| formula | space group | system | functional | remark | result |
|---|---|---|---|---|---|
| SrTiO3 (perovskite, 8 f.u. cell, 1 La in place of Sr, 1 Sc in place of Ti) | - | one quasi-random cell, stress-free, space group R3, pseudocubic axes a ≤ b ≤ c | r2SCAN+rVV10 | this method missed its lab check; the cell is polar, so this may be a frozen ferroelectric's response; omits the quantum motion that keeps real SrTiO3 non-polar | soft-mode frequency (E ∥ a) 126 1/cm; soft-mode frequency ωs in the b direction 126 1/cm; frequency of the soft mode polarized along c 126 1/cm; soft-mode dielectric strength normalised to the sum over all polar phonons (E ∥ a) 0.12; soft-mode share of the b-axis lattice permittivity 0.12; fractional soft-mode contribution to ε_ion along c 0.12 |
| Hf2Si2O5N2 in non-crystalline form | - | reaction Hf-O + H2O → Hf-OH + H-O of one molecule with one Hf-O bond, for cleavage of one 2.21 Å bond selected for a low transition-state energy, where the attacked Hf has 6 O neighbors and the departing O has 3 Hf neighbors, with angles of 99° and 137° to the bond at that O | r2SCAN+rVV10 | this method missed its lab check on reaction energies; a learned potential made the glass; other bonds change too; the search is unsure in glasses with a metal; the attacked bond doesn't fully break | reaction energy relative to the gas-phase molecule and the pristine glass (negative = exothermic) -1.89 eV |
| an O vacancy with added 2 H near the interface of amorphous Al2O3 on amorphous InGaZnO4 | - | 1.4 Å into the amorphous Al2O3 from interface 2 | HSE06 hybrid DFT | one site in one model; shallow levels aren't counted; the passivant doesn't stay bonded at the defect; includes a wider rearrangement of the stack | q(EF = E_VBM), a-InGaZnO4 4 e; thermodynamically stable charge state for EF at the a-InGaZnO4 CBM 2 e |
| clean Cu(111) surface | - | HfCl4 adsorbed on a full inhibitor layer of acetic acid (bound by AcOH → C2H3O2* + ½ H2; 6.7 per nm²), less one molecule per cell,, supercell area of 1.48 nm² | transition-state theory on r2SCAN+rVV10 | not checked against measurements; the inhibitors move aside, over an unknown barrier; with estimated vibrations | Arrhenius Ea for molecular desorption at 250 °C 2.22 eV; lg(A/s⁻¹) for desorption of the undissociated molecule, T = 250 °C 16.8; common logarithm of k_des in s⁻¹ for the molecularly adsorbed species leaving intact at 150 °C -9.6; common logarithm of k_des in s⁻¹ for the molecularly adsorbed species leaving intact at 250 °C -4.6; common logarithm of k_des in s⁻¹ for the molecularly adsorbed species leaving intact at 350 °C -1.1 |
| half-Heusler SnCuMg | - | r2SCAN-relaxed structure | r2SCAN meta-GGA | - | specific Sharvin conductance, (001) plane 0.704 ×10¹⁵ S/m²; specific Sharvin conductance, (110) plane 0.686 ×10¹⁵ S/m²; specific Sharvin conductance, (111) plane 0.712 ×10¹⁵ S/m² |
| amorphous Al2O3 surface bearing 7.2 OH groups per nm² | - | reaction [C6H6N]* + MoOF4 → F* + [C6H6N]MoOF3 at a full inhibitor layer of aniline (bound by aniline + OH* → C6H6N* + H2O; 4.5 per nm²), less one molecule per cell,, supercell area of 1.11 nm² | HSE06-D3(BJ)//r2SCAN+rVV10 | not checked against measurements; from a constrained structure, not a true saddle; its electronic state is in doubt; one patch of a glass that a learned potential made; the slab has a lower form | activation barrier relative to the adsorbed state 1.03 eV |
| rhodium | Fm-3m, No. 225 | random distribution of P on the Rh sublattice, defect-to-lattice-site ratio 2.9:100 | GGA-PBEsol | - | minimum interatomic distance r_min for P-P pairs 3.20 Å; minimum P–Rh nearest-neighbor distance 2.32 Å; minimum interatomic distance r_min for Rh-Rh pairs 2.55 Å |
| near-interface oxygen vacancy in a-HfO2/a-InGa3Zn2O8 | - | 1.0 Å into the amorphous HfO2 from interface 1, total charge +1, reaction: H in the O vacancy → the vacancy + H on a nearby anion | r2SCAN meta-GGA | one path at one site in one model; the products have a lower arrangement; only H's modes are counted; not checked against measurements | zero-point energy of the transition state minus that of the reactant state, with hydrogen -0.061 eV; ZPE correction to Ea,fwd with D in place of H -0.043 eV; zero-point contribution to the barrier of the back reaction with hydrogen -0.169 eV; ZPE correction to the reverse activation energy (D) -0.120 eV; ZPE correction to the reaction energy (H) 0.109 eV; ΔZPE of reaction for D 0.077 eV |
| amorphous In-Ga-Zn oxide (In:Ga:Zn = 3:1:1) | - | O atom (bonded to 1 Ga and 2 Zn; 3.11 Å from the defect) at an O vacancy (charge 0; the missing O was bonded to 2 In and 1 Zn; nearest metals In at 1.3 Å, In at 2.2 Å, Zn at 2.8 Å, Ga at 3.2 Å and In at 3.5 Å) | LAK on r2SCAN geometries | such values missed their lab check; a learned potential made the glass; includes a lasting rearrangement of the glass | ¹⁷O quadrupole coupling constant (C_Q) 4.03 MHz |
| selenium vacancy in free-standing single-layer 1T-PtSe2 | - | - | dielectric-dependent range-separated hybrid r2SCAN | - | q at EF = E_VBM + Eg/2 0.00 e; most positive thermodynamically stable charge 1 e; most negative thermodynamically stable charge -1 e |
| Mg-doped tetragonal (P42/nmc) HfO2 with Mg on 3.12% of cation sites and compensating vacancies on 1.56% of O sites | - | lattice-matched to the polar phase's (111) plane under -1% biaxial strain, own minimum-energy orientation, cation disorder from a single Hf31MgO63 SQS | DFT-LDA | not checked against measurements; the tetragonal cell is distorted, and is tetragonal only on average | average ion-clamped dielectric constant ε∞ 5.10 |
| electron-induced dipolar dissociation of gaseous COBr into Br⁻ and CO⁺ | - | - | B2GP-PLYP-D3(BJ)//ωB97X-D3(BJ) | not checked against measurements | 0 K thermochemical threshold energy 10.71 eV |
| non-crystalline In–Ga–Zn oxide with [In]:[Ga]:[Zn] = 5:1:3 | - | O atom (bonded to 3 In and 1 Zn at 1.99 to 2.27 Å), quenched sample no. 1, free of defects | r2SCAN meta-GGA | such values missed their lab check; a learned potential made the glass | ¹⁷O quadrupole coupling constant (C_Q) -2.34 MHz; quadrupolar asymmetry 0.70 |
| bare TiN(100) | - | reaction [C5H7O2]* + MoOF4 → F* + [C5H7O2]MoOF3* at a full inhibitor layer of acetylacetone (enol) (bound by Hacac → C5H7O2* + ½ H2; 3.4 per nm²), 1.78 nm² cell | optB88-vdW//r2SCAN+rVV10 | not checked against measurements; its electronic state is in doubt; the adsorbed precursor is ionized, so this holds only at about one per cell | activation barrier relative to the adsorbed state 1.67 eV |
| a single Ru adatom on bare Ge(100), with buckled dimers (p(2×2)) | - | including any reaction with the surface | GGA-PBEsol | the same calculation in r2SCAN+rVV10 missed its lab check; an atom lies within the surface; it reacts with the surface, and a lower structure may well be missing | Eb = E_slab + E_atom − E_slab+atom 5.51 eV |
| gas-phase electron–C2F5Cl collision process yielding the CF3CFCl⁺ fragment ion, a neutral F atom and 2 free electrons | - | parent molecule: chloropentafluoroethane | r2SCAN-D4//ωB97X-D3(BJ) | - | 0 K thermochemical threshold energy 13.80 eV |
| Y–Ti co-doped polar o-phase ZrO2 (Pca2_1) with Y on 6.25% and Ti on 3.12% of cation sites, compensated by vacancies on 1.56% of O sites | - | zero stress, single Zr29Y2TiO63 SQS, homogeneous polarization switching via Pbcm, O ions crossing the cation planes | DFT-LDA | not checked against measurements | energy barrier for polarization reversal 124.8 meV per formula unit; relative energy of the reversed state (initial state = 0, dopants not redistributed) 4.6 meV per formula unit; c-axis spontaneous polarization, half the polarization change on switching 67.2 μC/cm2 |
| amorphous In-Ga-Zn oxide (In:Ga:Zn = 3:1:2) | - | O atom (bonded to 1 Ga and 2 Zn; to 1 In, 1 Ga and 2 Zn without the defect; 3.15 Å from the defect) at an O vacancy (charge +2; the missing O was bonded to 1 In, 1 Ga and 2 Zn; nearest metals Zn at 2.6 Å, Zn at 2.9 Å, Ga at 3.1 Å, In at 3.1 Å and In at 3.4 Å) | r2SCAN meta-GGA | not checked against measurements; a learned potential made the glass; includes a lasting rearrangement of the glass; without the cell's charged background, about 0.2 eV higher per unit of positive charge; with the core hole its sign may differ | initial-state chemical shift of the O 1s binding energy from its mean in the defect-free film -0.47 eV; initial-state O 1s core-level binding energy shift relative to the same atom in the defect-free structure -0.25 eV |
| zincblende zinc selenide | F-43m, No. 216 | phosphorus substitutional on selenium (P_Se) | DD-RSH-CAM | a lower state may be missing; a charge may not be stable; this method missed its lab check | (+1/0) donor level above the valence band 0.11 eV; (+1/0) donor level below the conduction band 2.97 eV |
| nickel monoaluminide | Pm-3m, No. 221 | random distribution of Ni on the Al sublattice, 6% of Al sites, equivalent to 2.8 per 100 total lattice sites | GGA-PBEsol | - | minimum interatomic distance r_min for Al-Al pairs 2.82 Å; minimum Al–Ni nearest-neighbor distance 2.39 Å; minimum interatomic distance r_min for Ni-Ni pairs 2.43 Å |
| InCu4Sc | F-43m, No. 216 | r2SCAN-relaxed structure | r2SCAN + spin-orbit coupling + Boltzmann transport with a constant mean free path | not checked against measurements | three-axis-averaged transverse orbital Δρ/ρ(0) at Bℓ = 100 T nm (ℓ the mean free path) 3.1 %; three-axis-averaged transverse orbital Δρ/ρ(0) at Bℓ = 1000 T nm (ℓ the mean free path) 170 %; longitudinal orbital MR (three-axis average, field × mean free path = 100 T nm) 0.25 %; longitudinal orbital MR (three-axis average, field × mean free path = 1000 T nm) 3.7 % |
| reaction N2H4* → 2 NH2* on Ru(0001) precovered with 1.9 (EtCp) per nm² | - | A = 1.59 nm² | harmonic transition-state theory on RPBE//rev-vdW-DF2 | - | log10 of the site-normalized backward rate constant in s⁻¹ at unit coverages, 300 °C -6.8 |
| Al in place of N in a stack of (010) monoclinic ZrO2 between (001) TiN electrodes | - | 2.4 Å from the outer electrode plane, interface 1, nearest neighbours 5 Ti, 9.2×10¹³ per cm² | HSE06 hybrid DFT | one site in one model; the defect moves or rebonds away from this site; includes another atom's leaving its site; includes a wider rearrangement of the stack; a hybrid's energy for a metal is a doubtful reference; not checked against measurements | formation energy at the electrode's Fermi level (against fcc Al and N2 molecules) 2.81 eV |
| carbon | Fd-3m, No. 227 | single vacancy (V_C), total spin moment of 3 μB in the -1 charge state and 2 μB in the -2 charge state | HSE06 hybrid DFT | - | (-1/-2) double acceptor level above the valence band 4.79 eV; (-1/-2) double acceptor level below the conduction band 0.51 eV |
| TiCl4 adsorbed on bare bixbyite In2O3(111) | - | coverage 0.56 per nm², intact | rev-vdW-DF2//r2SCAN+rVV10 | not checked against measurements; partly dissociated, with a bond stretched by over 18%; at best metastable, as a reacted form is lower in r2SCAN+rVV10; a bond of the surface opens | adsorbate binding energy Eb (more negative = stronger binding) -1.95 eV |
| atomic Br adsorbed on Si-terminated Mo5Si3(110) | - | - | detailed balance with unit sticking on rev-vdW-DF2 | this method missed its lab check on binding energies | log10 of the desorption rate constant in s⁻¹ at 200 °C -22.4; log10 of the desorption rate constant in s⁻¹ at 300 °C -16.0; log10 of the desorption rate constant in s⁻¹ at 400 °C -11.5 |
| electron-induced dipolar dissociation of gaseous W(O)H2 into O⁻ and rearranged WH2⁺ | - | - | ωB97M-V//ωB97X-D3(BJ) | not checked against measurements | 0 K thermochemical threshold energy 14.38 eV |
| (100) HfF4 surface | - | reaction Hf(NH3)* + 4 F* → Hf vacancy + HfF4(NH3)(g) at a top Hf atom (originally bonded to 6 F), cell area 1.52 nm² | ωB97M-V//r2SCAN+rVV10 | not checked against measurements | ΔE_des of the etch product 4.30 eV |
| polar orthorhombic HfO2 (space group 29) with cation-site Ca at 3.12% and compensating O vacancies on 1.56% of the O sublattice | - | (111)-oriented film at +1% epitaxial strain, biaxial, one Hf31CaO63 special quasirandom structure, uniform switching through the t-phase | r2SCAN meta-GGA | the same calculation in r2SCAN+rVV10 missed its lab check; the tetragonal structure is no minimum here, so the path may pass by others; real films switch at far lower fields | theoretical intrinsic coercivity from the steepest slope of the polarization-reversal path, forward 14.6 MV/cm; intrinsic switching field from the maximum slope of the energy path, backward 11.1 MV/cm |
| gas-phase oxidative addition Rh(C2H4)Cp + CH3CH2I → Rh(C2H4)(C2H5)CpI | - | - | PBE0-D3(BJ)//ωB97X-D3(BJ) | the same calculation in ωB97M-V missed its lab check on transition metals' reaction enthalpies | enthalpy change of the reaction at 298 K -149.0 kJ mol⁻¹ |
| clean (010) face of orthorhombic NiSi (Pnma, shortest axis b) | - | O atom (bonded to C, and to Si of the surface) of intact adsorbed CF3COOH, surface coverage 0.89 nm⁻² | r2SCAN+rVV10 | the thin slab distorts; the surface is metastable, as it has a lower form; at best metastable, as a reacted form is lower | O–C bond length 1.38 Å; O(adsorbate)-Si(surface) bond distance 1.69 Å; perpendicular height above the outermost heavy atom of the adsorbate-free substrate 1.5 Å |
| gaseous Ti(OMe)3(OiPr) | - | - | PBE0-D3(BJ) | - | minimum Ti-O distance from the central atom to a ligand 1.792 Å; longest Ti–O distance from central atom to ligand 1.795 Å; partial charge on the central Ti from IAO population analysis 1.50 e; QTAIM charge on the central Ti 2.32 e |